| Formula | Symmetry | System | Method | Remark | Electron work function [eV] | observed |
|---|---|---|---|---|---|---|
| tetragonal Pt1 Rh2 V3 | P4/mmm, no. 123 | (1 1 0) surface plane, slab thickness = 7.6 Å | GGA-PBEsol | - | 4.79 | - |
| HfSn2S2Se4 | - | As substituting for S in a sheet, 1 in 6 | r2SCAN+D3(BJ) | - | 6.26 | - |
| C1 N2 Sc6 | - | (100) film, around 14 Å in thickness, indices relative to the ordered structure's axes, outermost Sc exchanged for Ga | r²SCAN | - | 4.30 | - |
| cubic Ga3 Mg1 | Pm-3m, no. 221 | (1 1 1) surface plane, slab thickness = 11.9 Å | LDA | doubtful | 4.10 | - |
| GdCrO4 zircon | - | (1 1 0) surface plane, slab thickness = 10.1 Å | r²SCAN | - | 5.04 | - |
| hexagonal Nb | P6_3/mmc, no. 194 | (10-10) surface plane, slab thickness = 14.1 Å | GGA-PBEsol | - | 4.10 | Nb (bcc, Im-3m): work function = 4.3 eV |
| CrMoAs2 | Pmc21 | (010) surface, 18.7 Å film | HSE06 | - | 3.16 | - |
| Ir5Pt | P4/mmm | (110) surface, 5.8 Å film | N12 | - | 5.15 | - |
| Co2NiAl3 | P4/mmm | (101) surface, 10.7 Å film | LDA | - | 4.16 | - |
| Sc2NiIn2Sn4 | Cmmm | (100) surface, 8.5 Å film | N12 | - | 3.85 | - |
| Co3Al2B2 | Cmmm | (100) surface, 4.4 Å film | vdW-DF-C09 | doubtful: the cell's symmetry or starting geometry may have kept it from a lower structure | 4.62 | - |
| rhombohedral Au3 Bi3 Sn1 | R-3, no. 148 | (10-11) surface plane, slab thickness = 13.6 Å | HSE06 | - | 4.06 | - |
| TaAs | P63/mmc | (10-10) surface, 8.7 Å film | HSE06 | - | 4.37 | - |
| hexagonal Al1 C2 P1 V4 | P-6m2, no. 187 | (11-20) surface plane, slab thickness = 4.4 Å | HSE06 | - | 4.34 | - |
| As1 S2 | - | neutral As-on-S antisite (next to 1 S) in a sheet, calculated in a cell of 30 atoms | vdW-DF-C09 | doubtful | 5.33 | - |
| rhombohedral Al1 Pd2 Sr1 | R-3m, no. 166 | (11-20) surface plane, slab thickness = 8.7 Å | GGA-PBEsol | - | 3.68 | - |
| monoclinic Ge1 Ni1 V1 | P2_1/m, no. 11 | (0 1 0) surface plane, slab thickness = 8.1 Å | HSE06 | - | 4.62 | - |
| Ge1 Nb1 | - | (001) film, approximately 10 Å thick, with Mn on the outermost Nb sites | HSE12s | doubtful: the result may owe much to the strain of another method's geometry | 4.19 | - |
| Ca1 La1 S2 | - | (110) film, ~12 Å slab cut parallel to {100} of the cubic parent structure, with Pb occupying the outermost Ca sites | GGA-PBEsol | - | 2.25 | - |
| tetragonal Nb1 Ti8 | I4/mmm, no. 139 | (0 0 1) surface plane, slab thickness = 8.0 Å | GGA-PBEsol | - | 4.16 | - |
| monoclinic Ag2 Au3 Zn2 | C2/m, no. 12 | (0 0 1) surface plane, slab thickness = 18.9 Å | r2SCAN+D3(BJ)-ATM+SOC | - | 4.66 | - |
| TaPd | P4/nmm | (100) surface, 8.2 Å film | WC | - | 3.80 | - |
| WP2 | Cmc21 | (100) surface, 9.5 Å film | r²SCAN | - | 4.82 | - |
| Ge1 Pd1 Se4 | - | neutral Pd vacancy in a sheet, calculated in a cell of 36 atoms | HSE06 | - | 6.06 | - |
| Sr2PdAl | R3m | (11-20) surface, 8.7 Å film | SG4 | - | 2.85 | - |
| ordered In0.25Ga0.75Se0.875S0.125 | - | I atom occupying a Se lattice site (site 1 of 7) in a sheet, substitution level 1/14 | r²SCAN | doubtful | 4.42 | - |
| Pt2AgB | R3m | (11-20) surface, 7.6 Å film | GGA-PBEsol | - | 5.15 | - |
| tetragonal Ag1 Pd2 Sr2 | P4/mbm, no. 127 | (1 0 0) surface plane, slab thickness = 14.8 Å | TM | - | 2.44 | - |
| Hf1 Pt1 S6 Sn1 | - | Al atom occupying a Pt lattice site in a sheet, substitution level 1/4 | GGA-PBEsol | - | 6.56 | - |
| SrMg2Ag | Cmcm | (001) surface, 8.4 Å film | mTASK | - | 2.92 | - |
| hexagonal Ca1 Sb1 | P6_3/mmc, no. 194 | (10-10) surface plane, slab thickness = 16.4 Å | GGA-PBEsol | doubtful | 3.04 | - |
| ScZr2Co | Pnma | (100) surface, 15.4 Å film | HSE06 | - | 3.47 | - |